Relaxed structures from a DFT study of interstitial Cu at the In core of the Lomer edge dislocation in InP (F-43m)

They can include metastable forms and reference structures, such as a clean host or a free molecule. Learned potentials proposed many of the starting structures, and made any amorphous part.

The defect in the dipole's cell (CuIn280P280, charge +3), relaxed in r2SCAN:
561
Lattice="20.6708 -20.9767 -2.0937 20.6722 20.9767 2.0832 0 0 16.707" pbc="T T T"
In 20.699 -18.765 -0.004
P 22.856 -17.255 -0.004
P 18.726 -17.213 -0.003
In 21.262 -12.775 -0.004
In 25.398 -12.801 -0.004
In 17.213 -12.664 -0.002
In 13.132 -12.468 -0.001
P 23.346 -11.265 -0.003
P 27.552 -11.344 -0.005
P 19.277 -11.204 -0.002
P 11.019 -11.118 0
P 15.234 -11.117 -0.001
In 13.096 -6.956 -0.001
In 8.927 -6.946 0
In 17.187 -6.802 -0.002
In 21.209 -6.749 -0.003
In 25.361 -6.738 -0.004
In 29.583 -6.649 -0.005
In 33.801 -6.649 -0.006
P 11.016 -5.569 -0.001
P 6.922 -5.448 0
P 15.063 -5.374 -0.001
P 19.129 -5.219 -0.002
P 23.236 -5.228 -0.003
P 27.414 -5.176 -0.005
P 35.968 -5.176 -0.007
P 31.692 -5.061 -0.006
Cu 13.517 -3.476 -0.001
In 9.563 -1.264 0
In 12.286 -1.046 -0.001
In 16.317 -0.853 -0.002
In 1.55 -0.769 0.002
In 5.691 -0.84 0.001
In 20.486 -0.765 -0.003
In 24.692 -0.738 -0.004
In 28.97 -0.651 -0.005
In 34.415 -0.652 -0.006
In 38.692 -0.739 -0.007
P 20.225 -20.208 2.085
In 19.004 -15.751 2.085
In 23.121 -15.778 2.083
P 25.282 -14.313 2.085
P 21.107 -14.249 2.084
P 17.117 -14.091 2.087
In 19.292 -9.753 2.079
In 23.367 -9.764 2.085
In 27.55 -9.793 2.083
In 11.014 -9.72 2.083
In 15.227 -9.721 2.084
P 13.123 -8.355 2.08
P 8.914 -8.348 2.083
P 25.45 -8.257 2.084
P 17.255 -8.244 2.073
P 21.311 -8.223 2.085
P 29.619 -8.204 2.083
In 11.004 -4.17 2.095
In 7.022 -4.033 2.083
In 18.935 -3.768 2.092
In 23.033 -3.744 2.085
In 27.269 -3.665 2.083
In 36.119 -3.665 2.082
In 31.694 -3.511 2.082
P 9.063 -2.62 2.087
P 12.969 -2.607 2.07
P 5.24 -2.282 2.086
P 16.821 -2.268 2.096
P 20.898 -2.215 2.087
P 25.052 -2.208 2.085
P 38.335 -2.209 2.081
P 29.366 -2.118 2.083
P 34.021 -2.118 2.082
In 8.505 2.032 2.076
In 13.539 2.062 2.079
In 4.205 2.191 2.087
In 17.837 2.191 2.08
In 22.016 2.215 2.084
In 26.105 2.245 2.085
In 37.282 2.244 2.081
In 29.917 2.753 2.083
In 33.469 2.751 2.082
P 11.023 3.222 2.085
P 6.459 3.617 2.088
P 15.591 3.628 2.087
P 19.857 3.72 2.084
P 23.988 3.765 2.085
P 27.81 4.066 2.083
P 35.576 4.065 2.082
P 31.694 4.466 2.083
In 8.944 8.026 2.087
In 13.099 8.028 2.086
In 17.316 8.179 2.088
In 21.45 8.201 2.085
In 25.499 8.317 2.084
In 29.577 8.509 2.083
P 11.021 9.614 2.088
P 15.161 9.634 2.087
P 19.367 9.712 2.087
P 23.431 9.771 2.085
P 27.478 9.863 2.084
In 25.507 14.131 2.084
In 17.351 14.239 2.087
In 21.5 14.227 2.085
P 19.473 15.749 2.086
P 23.581 15.742 2.085
In 15.066 -4.024 2.218
In 9.63 -1.19 4.106
In 12.364 -1.122 4.119
In 20.701 -18.764 4.171
P 22.859 -17.255 4.171
P 18.728 -17.213 4.174
In 21.26 -12.772 4.17
In 25.399 -12.802 4.172
In 17.215 -12.662 4.173
In 13.132 -12.464 4.174
P 23.347 -11.265 4.173
P 27.553 -11.345 4.172
P 19.277 -11.198 4.168
P 11.02 -11.112 4.173
P 15.235 -11.115 4.172
In 8.927 -6.961 4.172
In 13.083 -6.981 4.174
In 17.224 -6.864 4.184
In 21.217 -6.751 4.175
In 25.365 -6.739 4.173
In 29.585 -6.649 4.172
In 33.802 -6.649 4.171
P 11.016 -5.59 4.165
P 6.927 -5.454 4.167
P 15.107 -5.501 4.221
P 19.132 -5.235 4.176
P 23.242 -5.228 4.173
P 27.417 -5.176 4.172
P 35.97 -5.176 4.17
P 31.693 -5.06 4.171
In 1.552 -0.768 4.176
In 5.694 -0.843 4.166
In 16.356 -0.828 4.178
In 20.495 -0.764 4.175
In 24.695 -0.738 4.173
In 28.971 -0.652 4.172
In 34.416 -0.652 4.17
In 38.693 -0.739 4.169
P 7.919 0.626 4.166
P 14.133 0.633 4.157
P 3.743 0.744 4.176
P 18.307 0.753 4.175
P 22.492 0.772 4.174
P 26.703 0.826 4.173
P 36.684 0.826 4.169
P 30.577 1.373 4.171
P 32.809 1.372 4.171
In 11.022 4.84 4.162
In 6.658 5.114 4.176
In 15.386 5.121 4.177
In 19.592 5.198 4.171
In 23.711 5.228 4.173
In 27.693 5.496 4.172
In 35.691 5.495 4.171
In 31.693 5.815 4.171
P 8.919 6.454 4.175
P 13.124 6.456 4.175
P 17.433 6.666 4.177
P 21.605 6.726 4.173
P 25.596 6.888 4.172
P 29.587 7.124 4.172
P 33.798 7.125 4.171
In 11.021 11.179 4.176
In 15.163 11.185 4.176
In 19.345 11.214 4.175
In 23.41 11.213 4.173
In 27.482 11.26 4.17
P 17.262 12.72 4.175
P 25.44 12.714 4.172
P 13.093 12.774 4.176
P 21.397 12.752 4.174
In 19.687 17.232 4.174
In 23.795 17.202 4.171
P 21.826 18.754 4.173
In 7.017 -4.05 6.249
P 9.115 -2.65 6.169
P 12.931 -2.638 6.153
In 8.531 2.037 6.226
In 13.512 2.04 6.226
P 20.221 -20.204 6.262
In 23.124 -15.78 6.26
In 19.005 -15.75 6.262
P 25.284 -14.315 6.26
P 21.11 -14.25 6.258
P 17.119 -14.089 6.262
In 19.308 -9.769 6.266
In 23.372 -9.765 6.262
In 27.553 -9.794 6.26
In 11.013 -9.728 6.268
In 15.232 -9.726 6.262
P 8.914 -8.353 6.261
P 13.123 -8.366 6.264
P 17.275 -8.27 6.273
P 25.453 -8.258 6.261
P 21.317 -8.226 6.263
P 29.621 -8.203 6.26
In 11.027 -4.25 6.274
In 15.022 -4.042 6.268
In 18.92 -3.776 6.264
In 23.028 -3.745 6.262
In 27.268 -3.665 6.26
In 36.121 -3.665 6.258
In 31.694 -3.512 6.259
P 5.253 -2.281 6.26
P 16.792 -2.281 6.26
P 20.886 -2.222 6.261
P 25.049 -2.208 6.261
P 38.338 -2.208 6.258
P 29.366 -2.118 6.26
P 34.022 -2.118 6.259
In 4.212 2.197 6.253
In 17.833 2.205 6.253
In 22.015 2.216 6.261
In 26.104 2.245 6.261
In 37.283 2.245 6.257
In 29.917 2.753 6.259
In 33.469 2.751 6.259
P 11.023 3.232 6.256
P 6.475 3.61 6.268
P 15.569 3.611 6.266
P 19.857 3.726 6.263
P 23.988 3.766 6.262
P 27.81 4.065 6.26
P 35.577 4.065 6.259
P 31.694 4.466 6.259
In 8.946 8.025 6.264
In 13.098 8.028 6.263
In 17.315 8.178 6.265
In 21.45 8.201 6.262
In 25.5 8.317 6.26
In 29.579 8.512 6.259
P 11.021 9.615 6.265
P 15.16 9.633 6.264
P 19.366 9.711 6.264
P 23.432 9.772 6.262
P 27.479 9.864 6.258
In 25.505 14.127 6.261
In 17.352 14.239 6.264
In 21.501 14.227 6.262
P 19.474 15.749 6.262
P 23.584 15.742 6.26
In 25.402 -12.803 8.349
P 23.35 -11.267 8.349
P 27.555 -11.346 8.349
In 25.365 -6.739 8.349
In 29.585 -6.649 8.348
In 33.803 -6.649 8.348
P 27.416 -5.176 8.349
P 35.971 -5.176 8.347
P 31.693 -5.061 8.348
In 24.696 -0.738 8.35
In 28.972 -0.651 8.349
In 34.416 -0.651 8.347
In 38.692 -0.739 8.346
P 26.704 0.827 8.35
P 36.684 0.827 8.346
P 30.577 1.374 8.348
P 32.81 1.373 8.348
In 27.693 5.496 8.348
In 35.692 5.496 8.346
In 31.693 5.816 8.347
P 25.597 6.889 8.349
P 29.587 7.124 8.346
P 33.799 7.126 8.345
In 27.481 11.256 8.348
In 23.799 17.2 8.348
P 21.832 18.754 8.348
In 20.701 -18.763 8.353
P 22.859 -17.252 8.351
P 18.728 -17.211 8.351
In 21.269 -12.782 8.35
In 17.215 -12.664 8.352
In 13.133 -12.468 8.352
P 19.286 -11.214 8.351
P 11.017 -11.122 8.353
P 15.235 -11.118 8.352
In 8.917 -6.973 8.354
In 13.118 -6.981 8.352
In 17.204 -6.842 8.352
In 21.215 -6.752 8.35
P 11.023 -5.618 8.353
P 6.939 -5.437 8.354
P 15.101 -5.447 8.352
P 19.13 -5.234 8.351
P 23.239 -5.229 8.35
In 9.08 -1.518 8.353
In 12.962 -1.527 8.353
In 1.539 -0.774 8.355
In 5.625 -0.84 8.355
In 16.413 -0.833 8.352
In 20.506 -0.771 8.351
P 7.939 0.66 8.354
P 14.099 0.657 8.352
P 3.719 0.771 8.355
P 18.324 0.772 8.351
P 22.494 0.774 8.35
In 11.023 4.836 8.353
In 6.662 5.115 8.354
In 15.38 5.118 8.352
In 19.591 5.201 8.351
In 23.711 5.229 8.35
P 8.922 6.453 8.353
P 13.121 6.455 8.353
P 17.429 6.663 8.352
P 21.606 6.727 8.351
In 11.023 11.179 8.353
In 15.164 11.185 8.352
In 19.346 11.214 8.352
In 23.411 11.214 8.351
P 17.263 12.72 8.352
P 25.443 12.716 8.352
P 13.094 12.774 8.353
P 21.399 12.753 8.351
In 19.69 17.232 8.35
P 20.225 -20.207 10.439
In 23.121 -15.778 10.442
In 19.004 -15.75 10.44
P 25.282 -14.313 10.437
P 21.107 -14.248 10.443
P 17.118 -14.089 10.442
In 19.308 -9.77 10.436
In 23.372 -9.766 10.437
In 27.552 -9.794 10.437
In 11.013 -9.728 10.438
In 15.232 -9.726 10.442
P 8.914 -8.353 10.446
P 13.123 -8.366 10.441
P 17.275 -8.27 10.431
P 25.453 -8.258 10.437
P 21.317 -8.226 10.438
P 29.621 -8.203 10.437
In 11.027 -4.25 10.432
In 15.021 -4.042 10.437
In 18.92 -3.776 10.439
In 23.028 -3.745 10.438
In 27.268 -3.665 10.437
In 36.121 -3.665 10.435
In 31.694 -3.512 10.436
P 5.253 -2.281 10.449
P 16.792 -2.281 10.443
P 20.886 -2.222 10.441
P 25.049 -2.208 10.438
P 38.338 -2.209 10.435
P 29.366 -2.118 10.437
P 34.022 -2.119 10.435
In 17.833 2.205 10.449
In 22.016 2.216 10.44
In 26.105 2.246 10.438
In 37.283 2.246 10.435
In 29.918 2.754 10.436
In 33.47 2.753 10.436
P 6.475 3.611 10.44
P 15.569 3.611 10.438
P 19.857 3.726 10.439
P 23.988 3.766 10.438
P 27.81 4.067 10.437
P 35.577 4.067 10.436
P 31.694 4.467 10.436
In 8.947 8.025 10.443
In 13.098 8.027 10.442
In 17.315 8.178 10.439
In 21.449 8.2 10.44
In 25.499 8.316 10.438
In 29.575 8.505 10.437
P 11.022 9.615 10.442
P 15.161 9.633 10.44
P 19.367 9.711 10.439
P 23.431 9.77 10.438
P 27.479 9.863 10.437
In 25.514 14.136 10.437
In 17.353 14.239 10.44
In 21.504 14.228 10.439
P 19.477 15.749 10.439
P 23.587 15.745 10.438
In 7.017 -4.05 10.458
P 9.115 -2.651 10.537
In 8.531 2.037 10.481
In 13.512 2.04 10.478
In 4.211 2.199 10.456
P 11.023 3.232 10.45
P 12.931 -2.638 10.552
In 20.699 -18.764 12.528
P 22.856 -17.256 12.527
P 18.726 -17.213 12.528
In 21.26 -12.772 12.531
In 25.398 -12.802 12.526
In 17.215 -12.662 12.53
In 13.132 -12.464 12.531
P 23.346 -11.265 12.526
P 27.552 -11.345 12.526
P 19.276 -11.198 12.534
P 11.02 -11.112 12.533
P 15.235 -11.115 12.532
In 8.927 -6.961 12.535
In 13.083 -6.982 12.531
In 17.224 -6.864 12.52
In 21.217 -6.751 12.526
In 25.365 -6.739 12.526
In 29.585 -6.649 12.525
In 33.802 -6.649 12.524
P 11.016 -5.59 12.541
P 6.927 -5.454 12.541
P 15.106 -5.501 12.484
P 19.132 -5.235 12.526
P 23.241 -5.228 12.527
P 27.416 -5.176 12.526
P 35.97 -5.176 12.524
P 31.693 -5.061 12.525
In 1.552 -0.768 12.535
In 5.694 -0.843 12.543
In 16.356 -0.828 12.526
In 20.495 -0.764 12.527
In 24.695 -0.738 12.526
In 28.972 -0.651 12.525
In 34.416 -0.652 12.524
In 38.694 -0.738 12.523
P 7.919 0.626 12.542
P 14.133 0.633 12.548
P 3.743 0.745 12.534
P 18.307 0.753 12.527
P 22.492 0.772 12.527
P 26.703 0.826 12.526
P 36.684 0.826 12.522
P 30.577 1.373 12.524
P 32.81 1.373 12.524
In 11.022 4.84 12.544
In 6.658 5.114 12.532
In 15.386 5.121 12.527
In 19.592 5.197 12.531
In 23.711 5.228 12.527
In 27.693 5.496 12.526
In 35.692 5.496 12.525
In 31.693 5.816 12.525
P 8.919 6.454 12.532
P 13.124 6.456 12.531
P 17.434 6.666 12.526
P 21.605 6.725 12.528
P 25.597 6.889 12.526
P 29.587 7.124 12.527
P 33.799 7.126 12.526
In 11.023 11.179 12.531
In 15.164 11.185 12.529
In 19.346 11.213 12.527
In 23.412 11.215 12.525
In 27.481 11.256 12.527
P 17.263 12.72 12.528
P 25.444 12.717 12.523
P 13.094 12.774 12.529
P 21.399 12.753 12.527
In 19.69 17.231 12.528
In 23.798 17.199 12.529
P 21.832 18.754 12.53
In 9.629 -1.19 12.601
In 12.363 -1.122 12.587
In 15.066 -4.024 14.487
P 20.223 -20.208 14.616
In 19.003 -15.751 14.616
In 23.121 -15.78 14.615
P 25.279 -14.31 14.615
P 21.107 -14.249 14.616
P 17.117 -14.091 14.617
In 19.292 -9.752 14.624
In 23.367 -9.764 14.615
In 27.549 -9.793 14.614
In 11.014 -9.72 14.623
In 15.227 -9.721 14.62
P 13.123 -8.355 14.625
P 8.914 -8.348 14.624
P 25.449 -8.257 14.615
P 17.255 -8.244 14.63
P 21.311 -8.223 14.616
P 29.619 -8.204 14.613
In 11.004 -4.17 14.611
In 7.022 -4.032 14.624
In 18.935 -3.768 14.61
In 23.033 -3.744 14.615
In 27.269 -3.665 14.614
In 36.119 -3.665 14.612
In 31.694 -3.511 14.613
P 9.063 -2.62 14.619
P 12.969 -2.607 14.636
P 5.239 -2.282 14.623
P 16.821 -2.268 14.607
P 20.897 -2.215 14.615
P 25.052 -2.207 14.615
P 38.335 -2.208 14.611
P 29.366 -2.118 14.614
P 34.021 -2.118 14.612
In 8.505 2.032 14.631
In 13.539 2.062 14.626
In 4.205 2.191 14.624
In 17.837 2.191 14.623
In 22.016 2.215 14.616
In 26.105 2.245 14.615
In 37.282 2.244 14.611
In 29.917 2.753 14.613
In 33.469 2.751 14.613
P 11.023 3.222 14.621
P 6.46 3.617 14.621
P 15.591 3.628 14.618
P 19.857 3.719 14.619
P 23.988 3.765 14.616
P 27.81 4.065 14.614
P 35.576 4.065 14.612
P 31.694 4.466 14.613
In 8.944 8.026 14.621
In 13.099 8.028 14.619
In 17.316 8.179 14.615
In 21.451 8.201 14.615
In 25.5 8.317 14.615
In 29.579 8.512 14.615
P 11.021 9.614 14.619
P 15.162 9.634 14.617
P 19.367 9.712 14.615
P 23.433 9.772 14.613
P 27.48 9.864 14.616
In 25.505 14.127 14.614
In 17.352 14.238 14.617
In 21.501 14.227 14.616
P 19.474 15.749 14.616
P 23.583 15.742 14.617
P 7.917 0.621 16.707
P 14.122 0.645 16.706
P 3.737 0.744 16.709
P 18.282 0.728 16.705
P 22.486 0.769 16.704
P 26.701 0.826 16.703
P 36.683 0.826 16.7
P 30.576 1.373 16.702
P 32.808 1.372 16.701
In 11.023 4.833 16.707
In 6.655 5.118 16.708
In 15.391 5.128 16.706
In 19.593 5.199 16.704
In 23.712 5.228 16.704
In 27.693 5.496 16.702
In 35.691 5.495 16.701
In 31.693 5.815 16.701
P 8.919 6.453 16.707
P 13.124 6.455 16.706
P 17.438 6.671 16.705
P 21.607 6.727 16.704
P 25.596 6.888 16.703
P 29.587 7.124 16.702
P 33.798 7.125 16.701
In 11.021 11.179 16.707
In 15.164 11.185 16.706
In 19.345 11.213 16.705
In 23.41 11.213 16.703
In 27.482 11.26 16.704
P 17.262 12.72 16.705
P 25.44 12.714 16.703
P 13.093 12.773 16.706
P 21.397 12.752 16.704
In 19.687 17.233 16.705
In 23.795 17.203 16.705
P 21.826 18.754 16.704
